When a 3C-BN voltage-blocking layer 20 µm thick with a dopant concentration of 2·10¹⁵ cm⁻³ is calculated with PBE bands corrected to HSE06 with PBE electron-phonon scattering, in an energy-diffusion equation, the field at which the electron ionization coefficient α equals 10⁴ cm⁻¹ is 7.37 MV/cm.
We ran PBE bands corrected to HSE06 with PBE electron-phonon scattering, in an energy-diffusion equation on 10 µm of 2H-C, doped to 5e15 cm⁻³ and found that its field at which the electron ionization coefficient α equals 10⁴ cm⁻¹ is 6.77 MV/cm.